At the DFT-r2SCAN level, Sc3Sb2O2 in C2/m, #12 shows a Sc–O nearest-neighbor distance of 2.06 Å and a Sc–Sb nearest-neighbor distance of 2.94 Å.
At the DFT-r2SCAN level, TiMoAuAl in Pmmm shows a per-atom electron population of the occupied Ti(3d) states of 2.8, a normalized first moment of the occupied Ti 3d projected density of states about EF of -1.81 eV, a per-atom electron population of the occupied Mo(4d) states of 5.6, a normalized first moment of the occupied Mo 4d projected density of states about EF of -1.67 eV, a per-atom electron population of the occupied Au(5d) states of 9.5 and a normalized first moment of the occupied Au 5d projected density of states about EF of -5.71 eV.
According to r2SCAN+rVV10, Sr2Pt3AgBi4 in P-4m2 has an optical dielectric constant (real part, 633 nm) of -2.2 and an ε″(633 nm) of 11.
According to DFT-r2SCAN, Y2MgAu4Si3 in P-4m2, #115 has an abs. cross section per particle volume (small sphere in water, 400–700 nm) of 15 μm²/μm³ and an abs. cross section per particle volume (small sphere in water, 700–1350 nm) of 7.5 μm²/μm³.
At the r2SCAN shifted to the HSE06 gap level, Sr4MnN4 in P-1, #2 shows a n (λ = 589 nm, E at 43° to a) of 2.21, a n (λ = 589 nm, E at 47° to a) of 2.58 and a principal refractive index at 589 nm (axis inclined 32° to c) of 2.68.
According to DFT-r2SCAN, AgAlMo2O8 in C2/c, #15 has an elastic tensor component C11 of 141 GPa, an elastic tensor component C12 of 46.9 GPa, an elastic tensor component C13 of 31.4 GPa, an elastic tensor component C22 of 78.9 GPa, an elastic tensor component C23 of 31.8 GPa and an elastic tensor component C33 of 60.5 GPa.
At the r2SCAN+rVV10 level, Cd2AuGaTe4 in I-42m, #121 shows a valence-band hole effective mass within the ab plane of 0.55 m₀ and a hole effective mass along [001] of 0.33 m₀.
According to r2SCAN+rVV10, C18H8N4Se2Te2 in P-1, #2 has a C–H nearest-neighbor distance of 1.08 Å, a C–N nearest-neighbor distance of 1.16 Å, a shortest C–C bond length of 1.34 Å, a C–Se nearest-neighbor distance of 1.87 Å and a C–Te nearest-neighbor distance of 2.06 Å.
According to r2SCAN+rVV10, C19H24N4O3 in P1, #1 has a H–N nearest-neighbor distance of 1.02 Å, a C–H nearest-neighbor distance of 1.08 Å, a C–O nearest-neighbor distance of 1.22 Å, a C–N nearest-neighbor distance of 1.33 Å and a shortest C–C bond length of 1.39 Å.
At the DFT-r2SCAN level, LaPuN2I in P21/m, #11 shows a m*_DOS (electrons) of 16 m₀, an effective density of states in the conduction band at 300 K of 1.5e+21 per cm³, an energy separation to the next conduction band of the same spin of 0.00 eV, a hole eff. mass of 38 m₀, a hole density-of-states effective mass of 13 m₀ and an effective density of states at the valence band edge at 300 K of 1.1e+21 per cm³.
At the r2SCAN+U level, CoPtO4 in Fdd2, #43 shows a Co magnetic moment of 0.09 Bohr magnetons and a Pt magnetic moment of 0.27 Bohr magnetons.
At the DFT-r2SCAN level, BiInSeS2 in P21/m shows a r2SCAN gap without SOC of 1.57 eV.
At the DFT-r2SCAN level, PbGaF5 in I4/m shows an average electron effective mass of 0.78 m₀.
At the DFT-r2SCAN level, PtIn in C2/m, #12 shows a maximum ρλ over the transport axes of 30.7 ×10⁻¹⁶ Ω m².
According to r2SCAN+rVV10, FrFeP in C2/m, #12 has a size of the spin moment per iron atom with spin-orbit interaction included of 2.67 Bohr magnetons.
At the DFT-r2SCAN level, Mg2Pd3Al5 in Cmc21, #36 shows a Pd–Al nearest-neighbor distance of 2.51 Å and a Mg–Pd nearest-neighbor distance of 2.71 Å.